{"formula": "AgMo₆Se₈ Chevrel phase", "xc": "r²SCAN", "volume [Å3/atom]": 21.0}